Computed values

HSE06+D3 run on CdI2-type SiS2 finished: calculated least direct gap = 2.89 eV, density = 2.97 g/cm³, energy above competing phases = 39 meV/atom [experiment: SiS2 (orthorhombic, Ibam): density = 2.02 g/cm³]
HSE06 run on CsLa2Ag3Te5 (Cmcm) finished: calculated least direct gap = 2.03 eV
HSE06 run on Gd5Sc3O12 (I2_12_12_1, #24) finished: calculated least direct gap = 5.05 eV, calculated band gap with spin-orbit coupling = 5.01 eV
HSE06 run on CuB3SeS3 (C2/m, #12) finished: calculated least direct gap = 2.32 eV
HSE06 run on PbF2 (Fm-3m) finished: calculated least direct gap = 5.85 eV [experiment: band gap = 5.0 eV (cubic)]
HSE06 run on DySi3O (P2_1/m, #11) (remark: 4f levels left out) finished: calculated least direct gap = 1.33 eV
HSE06 run on marcasite-type RuTe2 (Pnnm) finished: calculated least direct gap = 1.71 eV
HSE06 run on CsAl2TaO6 (I4_1/a, #88) finished: calculated least direct gap = 5.44 eV, density = 4.04 g/cm³, energy above competing phases = 58 meV/atom